- SnSi$_2$CGe$_2$ [Imm2], ε$_{biax}$ = +2% in the (001) plane, all other strains zero: MACE-MPA-0 (machine-learned potential) (remark: doubtful: it relaxed to a cell whose proportions differ from the given one's by over 8%) energy relative to the unstrained cell 7.093 meV/atom, mean in-plane stress, positive in tension 2.770 GPa